Calculated properties

## NiMn2Se4 (Fd-3m)
DFT (r2SCAN) results
volume per atom: 20.0 Å³ per atom

## CsMn₂SnAs₃ (Pmm2)
r2SCAN+rVV10 results
maximum magnetic moment on an individual atom: 3.90 μB
J_s: 0.01 T
absolute spin polarisation at the Fermi level: 44 %
energetic preference for ferromagnetism over the lowest-lying alternative ordering: -304 meV per magnetic atom

## Ca(BH₄)₂ (P3₁21)
DFT (r2SCAN) results
ion-clamped dielectric constant (r²SCAN): 2.17

## Ba₂Mn₃O₈ (C2/m)
DFT-PBE results
ρ: 5.25 g/cm³
energy relative to competing phases: 74 meV atom⁻¹
cohesion energy: 5.22 eV atom⁻¹

## CuAlS₂ (P6₃mc)
DFT (r2SCAN) results
magnetization M: 0.00 Bohr magnetons per atom

## LuAlO₃ (Pnma)
hybrid DFT (HSE06) results
computed energy band gap: 7.86 eV

## Co₄O₅ (C2/m)
r2SCAN+U results
magnetization M: 0.00 Bohr magnetons per atom

## BaNiO₂ (Cmcm)
PBE+U results
computed minimum vertical gap between the valence and conduction bands: 2.34 eV

## RbSc(CO3)2 (R-3m), no spin
DFT (r2SCAN) results
ρ: 3.11 g/cm³
cohesion energy: 5.97 eV atom⁻¹

## Cr3C (Pnma)
DFT-PBE results
computed energy band gap: 0.00 eV

## NaFeS₂ (I4̄2d)
hybrid DFT (HSE06) results
computed energy band gap: 2.50 eV

## TiCuGe2 (P4/nmm)
r2SCAN+rVV10 results
magnetization M: 0.00 Bohr magnetons per atom

## RbScHfO₄ (C2/m)
hybrid DFT (HSE06) results
computed minimum vertical gap between the valence and conduction bands: 6.48 eV
ρ: 5.84 g/cm³
energy relative to competing phases: 6 meV atom⁻¹

## A-site-ordered perovskite CaCu₃Fe₄O₁₂ (Im3̄)
r2SCANh results
computed energy band gap: 0.00 eV

## Cs2Ag2F13 (C2)
DFT (r2SCAN) results
ρ: 3.88 g/cm³
energy relative to competing phases: 44 meV atom⁻¹
cohesion energy: 2.49 eV atom⁻¹

## Ir₂B₃ (R3̄m)
DFT (r2SCAN) results
volume per atom: 10.2 Å³ per atom